LDA predicts that B2 VRu has a density of states within about 0.4 eV of the Fermi level of 1.604 states/eV per atom.
LDA gives Au2InScSe3S in P1 (remark: doubtful) a hole mass (harmonic mean over directions) of 0.818 m_e.
SevenNet-0 (machine-learned potential) predicts that LaCu₂Ge₂ in I4/mmm has a volume of 18.4 Å³/atom.
r²SCAN predicts that Ir3Mg in Cmmm has a density of states within about 0.2 eV of the Fermi level of 0.726 states/eV per atom, a mean Fermi velocity of 5.252 10⁵ m/s, a Drude plasma energy (mean over directions) of 7.117 eV and a resistivity times mean free path, ρλ (mean over directions) of 6.743 10⁻¹⁶ Ω m².
HSE06 gives Y₂ZnGeN₄ in I4̄ a volume of 14.5 Å³/atom.
vdW-DF-cx gives Y2Co3Al in R-3m a density of states within about 0.4 eV of the Fermi level of 1.198 states/eV per atom.
r²SCAN predicts that Mo3AlGa2Sb3 in Fmm2 has a longest distance from Sb to its first shell of neighbours of 2.910 Å.
HISS gives NbGeP in P4/nmm an elastic constant C33 of 446.3 GPa, an elastic constant C44 of 95.34 GPa, a Poisson's ratio (Hill average) of 0.223, a longitudinal speed of sound in a polycrystal of 7.044 km/s, a transverse speed of sound in a polycrystal of 4.207 km/s and an elastic Debye temperature of 555.0 K.
LDA gives HgPb₃S₂Te₂ in Cm (remark: doubtful: the gap is so narrow that the bands may be crossed or inverted) a calculated band gap of 0.05 eV.
PBEsol+DMFT gives α-Ti in P63/mmc (-2.4% uniaxial strain along [1-100]) a largest lasting moment of a d shell in the paramagnet of 0.146 μB, a largest instantaneous moment of a d shell of 1.678 μB and a mass enhancement of the quasiparticles of 1.204.
PBEsol predicts that Lu6CoRhNi4 in I4/mmm has a bulk modulus of 111 GPa.
r²SCAN predicts that Ba₂RhPd in R3m (uniaxial strain ∥ [11̄00]: +2.25%) has a lowest optical phonon at the zone centre (negative if imaginary) of 47.26 cm⁻¹.
r²SCAN gives EuNiGe₃ in I4mm a density of states within about 0.2 eV of the Fermi level of 0.501 states/eV per atom, a spin polarisation near the Fermi level of 37.14 % and a largest spin moment on one atom of 6.801 μB.
r²SCAN predicts that MgCd2ZnSe4 in R3m has a volume of 26.6 Å³/atom.
HSE06 gives RhAs in Pnma a formation energy of -0.70 eV/atom.
PBEsol+DMFT gives VP₄ (vanadium tetraphosphide) in C2/c (-1.6% biaxial strain parallel to (100)) a calculated band gap of 0.00 eV.